| Compound | Space group | System | Method | Remark | Result |
|---|---|---|---|---|---|
| the gas-phase dissociation FeI2(CO)3⁺ (rearranged) → FeI(CO)3 + I⁺ | - | - | ωB97M-V//ωB97X-D3(BJ) | not checked against measurements; includes a large, rough spin-orbit shift; a ground state's spin is unsure; spin-contaminated; lacks the spin-orbit correction | ΔE of dissociation at 0 K 3.77 eV |
| Ru(0001) (clean surface) | - | C atom (in C5H7CuO2; bonded to 3 H and C; C-C 1.51 Å) of the adsorbed product of the step Cu(acac)2 → Cu(acac)* + acac*, adsorbate coverage of 0.99 per nm² | r²SCAN ΔSCF on r²SCAN+rVV10 geometries | not checked against measurements; the product may have lower forms | ΔBE(C 1s) vs. C bonded to 4 H in gas-phase CH$_4$, after adding the work function Φ of the adsorbate-free surface -0.92 eV; initial-state contribution to ΔCEBE(C 1s) w.r.t. C bonded to 4 H in an isolated CH$_4$ molecule, with the work function φ of the adsorbate-free slab added 2.64 eV; screening contribution to the C 1s binding energy shift with respect to C bound to 4 H in gaseous CH$_4$, with the work function of the adsorbate-free surface added -3.56 eV |
| reaction Sc(cyclo[CCHCHCHCH])* → Sc* + cyclo[CCHCHCHCH]* on Al/Sc-terminated Al3Sc(111) precovered with 13.8 Al per nm² | - | 1.16 nm² of surface per periodic cell | optB88-vdW//rev-vdW-DF2 | the same calculation in rev-vdW-DF2 missed its lab check on clean surfaces' barriers; DFT didn't follow the whole path | reverse activation energy relative to the separately adsorbed products 0.46 eV; transition-state destabilization relative to the clean surface, both energies referenced to the gas (positive = less stable) 0.72 eV |
| solid Sn(C17H31N2)Cl (C17H31N2 has SMILES CCCCC(=NC1CCCCC1)[N-]C1CCCCC1) | - | molecular crystal, space group Cmc21, 2 formula units per primitive cell | PBE0-D4//rev-vdW-DF2 | the same calculation in rev-vdW-DF2 missed its lab check on differences between like compounds | sublimation energy excluding zero-point and thermal contributions 125.3 kJ mol⁻¹; Δ$_{sub}$H at 298 K (approximated by static Δ$_{sub}$E − 2RT) 120.4 kJ mol⁻¹; D4 dispersion contribution to the static sublimation energy 138.0 kJ mol⁻¹ |
| the gas-phase oxidative addition Ir(acac)(CO)2 + CH3OH → IrH(CH3O)(acac)(CO)2 | - | acac: acetylacetonate | ωB97M-V//ωB97X-D3(BJ) | - | Eckart transmission coefficient for the highest-energy transition state at 100 °C 4.7; Eckart transmission coefficient for the highest-energy transition state at 200 °C 2.4; Eckart transmission coefficient for the highest-energy transition state at 300 °C 1.7; Eckart transmission coefficient for the highest-energy transition state at 400 °C 1.5 |
| P1 V3 | #86 | - | RPBE//rev-vdW-DF2 | not checked against measurements | E$_f$ (from solid V and black phosphorus) -0.67 eV/atom |
| the gas-phase reaction SnMe2(OMe)2 → SnMe(OMe)2 + Me | - | - | a collision-limit estimate on ωB97M(2)//PBE0-D3(BJ) | not checked against measurements | log10(k∞,max/s⁻¹) at 200 °C -13.4; log10(k∞,max/s⁻¹) at 300 °C -7.8; log10(k∞,max/s⁻¹) at 400 °C -3.9 |
| m-HfO$_2$ (111) slab in vacuum (P21/c, 8 cation layers) | - | unpassivated | PBEsol on r²SCAN+rVV10 geometries | not checked against measurements | surface energy σ (mean of both faces) 1.40 J m⁻²; relative energy ΔE referenced to monoclinic P21/c bulk 265.6 meV per cation; absolute electrostatic potential energy difference between the vacuum regions on either side of the slab 0.00 eV |
| MoI$_4$ bound to the silicon-terminated (10$\bar{1}$1) face of hexagonal-phase MoSi$_2$ | - | - | optB88-vdW//rev-vdW-DF2 | the same calculation in rev-vdW-DF2 missed its lab check on binding energies; the surface itself rearranges | harmonic Gibbs free energy of adsorption at 10 Pa and 200 °C -1.88 eV; harmonic Gibbs free energy of adsorption at 10 Pa and 300 °C -1.57 eV; harmonic Gibbs free energy of adsorption at 10 Pa and 400 °C -1.27 eV |
| hydroxylated alpha-Al$_2$O$_3$ (0001) surface with 15.3 bridging OH groups per square nanometre | - | reaction O-H* + Si2H6 → O-SiH3* + SiH4 (first ligand exchange), cell cross-section 1.37 nm² parallel to the surface | rev-vdW-DF2//r²SCAN+rVV10 | r2SCAN+rVV10 missed its lab check on barriers; a lower path may exist | ΔE‡ (from the adsorbed state) 1.49 eV; transition-state energy relative to the separated reactants 1.13 eV; barrier for the back reaction of the adsorbed products 0.88 eV; overall activation energy, largest rise from any state to a later one, with desorption included 1.49 eV |
| gas-phase reaction SiCl3(CH2CH2CH3) + cyclo[NHSiH2NHSiH2] → SiCl2(CH2CH2CH3)(cyclo[NSiH2NHSiH2]) + HCl | - | second reactant: a molecular model of a silazane ring of two Si; surface modeled: silicon nitride | ωB97M-V//ωB97X-D3(BJ) | not checked against measurements; a structure keeps a stray imaginary mode; part of the path wasn't followed, so the barrier may be higher | singlet TS enthalpy relative to isolated reactants (T = 298 K) 43.7 kJ mol⁻¹ |
| the transition state for diffusion of P into the Al-terminated Al3Ta(110) surface | - | 1.4 P atoms/nm², between its most stable site on the surface and that 2.15 to 5 Å deep | rev-vdW-DF2 | the saddle leads to a state with a displaced host atom | height h of P above the top atoms of the bare surface -4.55 Å; closest phosphorus–aluminum contact distance 2.30 Å; closest phosphorus–tantalum contact distance 2.34 Å; q$_{Bader}$(P) -1.92 e |
| pair of neutral H and Li atoms in vacuum | - | zero of energy at infinitely separated atoms, lowest electronic state obtained | scalar-relativistic ωB97M-V | not checked against measurements | pair potential V(r) at r = 0.25 Å 64.81 eV; pair potential V(r) at r = 0.3 Å 47.64 eV; pair potential V(r) at r = 0.35 Å 36.59 eV; pair potential V(r) at r = 0.4 Å 28.83 eV; pair potential V(r) at r = 0.45 Å 23.56 eV; pair potential V(r) at r = 0.5 Å 18.33 eV |
| wurtzite zinc oxide | #186 | substitutional lithium impurity at the zinc site | DD-RSH-CAM | a lower state may be missing; a further charge may be stable; this method missed its lab check | highest stable charge state 1 e; q$_{min}$ (lowest stable charge state) -1 e |
| Au1 Sn1 Y1 | #186 | r2SCAN-optimized geometry | PBEsol + Boltzmann transport with a constant mean free path | not checked against measurements | orbital magnetoresistance with the field perpendicular to the current (three-axis average, field × mean free path = 100 T nm) 1.4 %; orbital magnetoresistance with the field perpendicular to the current (three-axis average, field × mean free path = 1000 T nm) 86 %; orbital contribution to the longitudinal magnetoresistance at Bλ = 100 T nm, averaged over x, y and z 0.25 %; orbital contribution to the longitudinal magnetoresistance at Bλ = 1000 T nm, averaged over x, y and z 8.1 % |
| Ge–Sn bond cleavage in GeH$_2$(OH)-SnH$_3$ (a cluster model of GeSn) by HF$_2$⁻ in aqueous solution | - | adduct-free direct pathway, 1 M etchant, 3 added explicit waters | ωB97M-V/SMD//B3LYP-D4 | this method missed its lab check; the change with temperature is unreliable | effective activation Gibbs energy at 80 °C (maximum rise above the lowest preceding minimum, reactants included) 116.0 kJ mol⁻¹; log10 of the per-bond transition state theory rate in s⁻¹ at 80 °C in 1 M etchant -4.3 |